| Formula | Symmetry | System | Method | Remark | Result |
|---|---|---|---|---|---|
| NaBeAs | P-6m2, #187 | - | DFT-r2SCAN | - | heat of formation -0.5 eV atom⁻¹ |
| Ba5Ga | P4/mmm, #123 | - | DFT-r2SCAN | - | calculated electronic band gap 0.0 eV |
| Y5InN6 | P2/m | +2.4% biaxial strain in the (010) plane, other dimensions held | DFT-HSE06 | - | average nearest-neighbor distance ⟨dNN⟩ 2.433 Å; shortest Y–neighbor distance in the first coordination shell 2.427 Å; longest Y bond length in the first coordination shell 2.512 Å |
| Rb2PtC2 | P-3m1, #164 | - | DFT-r2SCAN | - | heat of formation -0.2 eV atom⁻¹ |
| Y5Ta2O12 | C2/m, #12 | - | r2SCAN+D3(BJ)-ATM | doubtful: a missing or small moment may come from starting with too little spin, or none | density of electronic states g(E) within roughly 0.4 eV on either side of the Fermi level 0.066 states/eV per atom |
| B1 PbS | - | applied [110]–[001] shear of +4.5% | r2SCAN+rVV10 | - | E_strain 3.322 meV atom⁻¹; τ_shear 0.903 GPa |
| Zn2GaAl2 | P-3m1, #164 | - | DFT-r2SCAN | - | theoretical density 4.849 g/cc; average nearest-neighbor distance ⟨dNN⟩ 2.600 Å; lattice parameter a 4.180 Å; c lattice constant 5.757 Å; Zn-site bond length averaged over the 11 nearest neighbours 2.844 Å |
| BaMgZnSe3 | Cmcm | - | DFT-r2SCAN | - | hole effective mass mh* harmonically averaged over directions 0.513 m_0; maximum zone-centre vibrational frequency of the computational cell 263.8 cm⁻¹ |
| CoNiZnSi | F-43m, #216 | - | DFT-HSE06 | - | calculated electronic band gap 0.0 eV |
| ordered Mg0.2Zn0.8S0.6Se0.4 | R3m, #160 | - | r2SCAN+D3(BJ)-ATM | doubtful: it includes the strain energy of another functional's geometry | heat of formation -1.1 eV atom⁻¹ |
| Tl2ZnGeS4 | I-42m, #121 | - | DFT-PBEsol | - | calculated electronic band gap 0.5 eV |
| trirutile MgBi2O6 | - | uniaxial strain ∥ [001]: +3% | N12 | without LO-TO splitting | highest optical phonon frequency at Γ 626 cm⁻¹ |